When Ba3NP in Pm-3m (fixed Sr3NP cell) is calculated with PBEsol, the bulk modulus is 90 GPa.